[SevenNet-l3i5 (machine-learned potential)] Mo2IrO6 (P-3m1) (remark: not the ground state; doubtful: it relaxed to a cell whose proportions differ from the given one's by over 8%): elastic constant C44 = 95.49 GPa, Poisson's ratio (Hill average) = 0.391, longitudinal speed of sound in a polycrystal = 6.874 km/s, transverse speed of sound in a polycrystal = 2.906 km/s, elastic Debye temperature = 443.9 K
[SevenNet-0 (machine-learned potential)] tetragonal NiIr₂Ti (I-4m2): elastic constant C44 = 81.82 GPa, Poisson's ratio (Hill average) = 0.399
[MACE-MPA-0 (machine-learned potential)] tetragonal Os₂YGeP (I4mm): elastic constant C44 = 49.86 GPa, Poisson's ratio (Hill average) = 0.313, longitudinal speed of sound in a polycrystal = 4.698 km/s, transverse speed of sound in a polycrystal = 2.449 km/s, elastic Debye temperature = 318.0 K
[rev-vdW-DF2] rhombohedral PbBaI (R-3m): elastic constant C44 = 9.43 GPa, Poisson's ratio (Hill average) = 0.307
[PET-OMat-S (machine-learned potential)] trigonal Bi₂ZrTi₃P₂ (P3m1), constrained to the Hf₃ZrBi₂P₂ lattice: elastic constant C44 = 52.20 GPa, Poisson's ratio (Hill average) = 0.231, longitudinal speed of sound in a polycrystal = 4.184 km/s, transverse speed of sound in a polycrystal = 2.476 km/s, elastic Debye temperature = 292.8 K
[PET-OMat-S (machine-learned potential)] rhombohedral ZnCo₃ (R-3m): elastic constant C44 = 55.93 GPa, Poisson's ratio (Hill average) = 0.305, longitudinal speed of sound in a polycrystal = 5.234 km/s, transverse speed of sound in a polycrystal = 2.773 km/s, elastic Debye temperature = 408.4 K
[MACE-MPA-0 (machine-learned potential)] tetragonal Y₃Mg₅ (I4/mmm): elastic constant C44 = 40.29 GPa, Poisson's ratio (Hill average) = 0.257, longitudinal speed of sound in a polycrystal = 4.923 km/s, transverse speed of sound in a polycrystal = 2.814 km/s, elastic Debye temperature = 313.6 K
[HISS] tetragonal MnGe₂ (I4/mmm) (remark: doubtful): elastic constant C44 = 16.27 GPa, Poisson's ratio (Hill average) = 0.332, longitudinal speed of sound in a polycrystal = 3.830 km/s, transverse speed of sound in a polycrystal = 1.920 km/s, elastic Debye temperature = 247.1 K
[PET-MAD-S 1.6 (machine-learned potential)] rhombohedral Ga₅N₂PAs₂ (R3m): elastic constant C44 = 48.87 GPa, Poisson's ratio (Hill average) = 0.270, Vickers hardness (empirical estimate) = 7.785 GPa, longitudinal speed of sound in a polycrystal = 5.544 km/s, transverse speed of sound in a polycrystal = 3.112 km/s, elastic Debye temperature = 398.0 K
[PET-OMAD-S (machine-learned potential)] tetragonal Sr₂OTe (P4/nmm): elastic constant C44 = 16.58 GPa, Poisson's ratio (Hill average) = 0.329
[EAM (force field)] trigonal Pt₂Co₃ (P-3m1): elastic constant C44 = 63.72 GPa, Poisson's ratio (Hill average) = 0.369, longitudinal speed of sound in a polycrystal = 4.541 km/s, transverse speed of sound in a polycrystal = 2.071 km/s, elastic Debye temperature = 296.3 K
[MACE-MPA-0 (machine-learned potential)] tetragonal IrPd₆Fe (P4/mmm): elastic constant C44 = 109.7 GPa, Poisson's ratio (Hill average) = 0.315, longitudinal speed of sound in a polycrystal = 4.876 km/s, transverse speed of sound in a polycrystal = 2.536 km/s, elastic Debye temperature = 343.7 K
[PET-OMat-S (machine-learned potential)] tetragonal Al₅Fe₃ (P4/mmm): elastic constant C44 = 136.5 GPa, Poisson's ratio (Hill average) = 0.217, longitudinal speed of sound in a polycrystal = 7.585 km/s, transverse speed of sound in a polycrystal = 4.562 km/s, elastic Debye temperature = 646.9 K
[EAM (force field)] tetragonal NiPt₄Fe₅ (P4/mmm): elastic constant C44 = 92.64 GPa, Poisson's ratio (Hill average) = 0.375, longitudinal speed of sound in a polycrystal = 4.211 km/s, transverse speed of sound in a polycrystal = 1.881 km/s, elastic Debye temperature = 272.6 K
[EAM (force field)] tetragonal NiFeZr₄ (I422) (remark: doubtful: it relaxed to a cell whose proportions differ from the given one's by over 8%): elastic constant C44 = 53.54 GPa, Poisson's ratio (Hill average) = 0.365
[PET-MAD-S 1.6 (machine-learned potential)] Pd5Ag2Bi (I4/mmm): elastic constant C44 = 63.05 GPa, Poisson's ratio (Hill average) = 0.348, longitudinal speed of sound in a polycrystal = 3.952 km/s, transverse speed of sound in a polycrystal = 1.909 km/s, elastic Debye temperature = 249.9 K